DFT results

* TiWO5 [Pmn21]: PET-OMAD-S (machine-learned potential) compression modulus 148 GPa
* Li4PbRh2Zn [R3m], neutral Li vacancy (site 4 of 4), 32-atom cell, from the pure elements: PET-OMat-S (machine-learned potential) E_form 1.2 eV
* Ge2Si3Sn [P3m1], As incorporated on the Ge sublattice (site 4 of 4), 1 in 12: vdW-DF-C09 (remark: doubtful: it includes the strain energy of another functional's geometry) energy of substitution 0.6 eV
* HCdOCl [P63mc], neutral H vacancy, 32-atom cell: PBEsol total magnetization of the cell 1 Bohr magnetons, largest local magnetic moment (spin contribution) 0.735 Bohr magnetons
* ordered Hf0.5Ti0.5NCl [P21/m], two-dimensional structure, 1 layer: PBE+D3(BJ) conduction band minimum below the vacuum level 5.2 eV
* BiSb3Se3Te3 [Cm]: PBE0@PBE calculated VBM–CBM gap 0.8 eV
* lead sulfide (PbS), (110) slab, about 8 Å thick, with Zn for the outermost Pb: HSE06 VBM depth below vacuum 6.0 eV
* sodium tetrathiostannate (Na4SnS4) [P-421c], (001) slab, 6.9 Å film: LDA (remark: doubtful: it includes the strain energy of another functional's geometry) surface formation energy 0.5 J m⁻²
* In2PAs [P-4m2]: SevenNet-l3i5 (machine-learned potential) V/N 28 Å³/atom
* C3HfTa2 [Immm]: PBEsol (remark: doubtful: it includes the strain energy of another functional's geometry) energy relative to the composition-weighted average of TaC and HfC in their Fm-3m forms -26.45 meV per atom
* OsSSb (001) surface [P21/c], 11.6 Å film: r²SCAN work function φ 4.7 eV
* B1 rubidium chloride (001) surface, 13.1 Å film: PBE+D3(BJ) calculated lowest direct bandgap 4.837 eV [experiment: bulk RbCl (Fm-3m): band gap 8.29 eV]